Compound	Symmetry	Case	Method	Volume [Å³ per atom]
Ni3PdCo	Imm2	uniaxial strain ∥ [001]: +1.2%	MACE-MPA-0 (machine-learned potential)	12.0